First-principles data

## reaction Ru(MeCp)* → Ru* + (MeCp)* on Ru(0001)
rev-vdW-DF2 results
remark: DFT didn't follow the whole path
TS Ru···C distance (bond cleavage): 2.35 angstrom
magnitude of the imaginary frequency at the transition state in the rigid-slab approximation: 91 1/cm
net Bader charge of the adsorbate at the transition state: -0.41 e
ZPE difference between transition state and initial state: -0.13 eV